First-principles data

With r²SCAN, we obtain for chromium incorporated on the ruthenium sublattice in TaRuP in Pnma (1 of 8 replaced) an electronic density of states near the Fermi level (within about 0.4 eV) of 0.426 states/eV per atom.
With HSE06, we obtain for CaNiSi2 in Cmcm a calculated E_gap of 0.00 eV.
Calculations on calcium incorporated on the zinc sublattice in kesterite-type Cu2ZnGeTe4 (1 of 4 replaced) with PBEsol0 yield a calculated occupied-unoccupied gap of 1.395 eV.
With GGA-PBEsol, we obtain for Na2MnSiO4 in Pc a maximum atom-resolved spin moment of 4.036 μB.
With GGA-PBEsol, we obtain for Mn substituting for Ti (site 1 of 2) in Ti2Ir2Co2GaAl in P-4m2 (1 in 8) a substitution energy E_sub of 1.36 eV.
With PBEsol+D3, we obtain for BeZnTeS in Cm (remark: doubtful: it includes the strain energy of another functional's geometry) an E_mix (ref. BeZnTe2 and BeZnS2, both R3m) of 56.23 meV atom⁻¹.
Calculations on BeZn3SeS3 in R3m with r²SCAN yield an E_form of -0.98 eV atom⁻¹.
Calculations on In3AlAsSb3 in C2 with GGA-PBEsol yield a calculated occupied-unoccupied gap of 0.000 eV.
Calculations on the (100) surface of RbBaBr3 in Pmmn (9.8 Å film) with LDA (remark: doubtful: it includes the strain energy of another functional's geometry) yield an E_surf of 0.27 J m-2.
Calculations on Y2Au2Bi in P4/mbm with SevenNet-l3i5 (machine-learned potential) yield a volume of 24.9 Å³/atom.
With MACE-MPA-0 (machine-learned potential), we obtain for Li4SnO4 in Cmcm an E_form of -1.97 eV atom⁻¹.
Calculations on the (110) surface of Cd2ZnSSe2 in Cmc21 (12.4 Å film) with HSE06 yield a valence band maximum below the vacuum level of 6.12 eV.